DFT results

1. SrPdCd2 (Cmcm, No. 63), r²SCAN geometry, a < c < b setting: r2SCAN with spin–orbit coupling ballistic conductance per unit area across the (111) plane 0.504 ×10¹⁵ S/m²
2. one zinc atom on free-standing graphene with a double vacancy whose 4 edge atoms are replaced by oxygen: RPBE on r2SCAN+rVV10 geometries (remark: the same calculation in r2SCAN+rVV10 missed its lab check) −ΔE_ads at the most stable site, relative to the free atom -0.12 eV, ΔE_TS for atom permeation, referenced to the gas-phase atom 3.97 eV, energy at the most stable site relative to an adatom on the pristine sheet 0.02 eV, relative energy of the pass-through transition state (zero: adatom on pristine sheet) 3.87 eV
3. gaseous SnCl3(OEt)⁻, doublet, anion of: trichloro(ethoxo)tin: ωB97X-D3(BJ) zero point energy (ZPE) 1.984 eV
4. the reaction NH* → H* + N* on Ir(211): r2SCAN+rVV10//rev-vdW-DF2 (remark: the same calculation in rev-vdW-DF2 missed its lab check) E_TS − E_IS, with the adsorbed reactant as initial state 1.15 eV